DFT results

r²SCAN predicts that As2BIn3N2 (Cm) (same cell size and shape as Ga3BN2As2) (remark: without LO-TO splitting) has a highest zone-center phonon frequency of 999 cm-1.

r²SCAN gives A15 AuV3 ((001)-plane biaxial strain: +2.4%) (remark: doubtful; without LO-TO splitting) a highest zone-center phonon frequency of 248 cm-1.

PBEsol gives Ir5Pt (Cmmm) ((001)-plane biaxial strain: -1%) (remark: without LO-TO splitting) a highest zone-center phonon frequency of 205 cm-1.

LDA gives Sn2Pb3Si3 (Cmm2) (remark: without LO-TO splitting) a highest zone-center phonon frequency of 384 cm-1.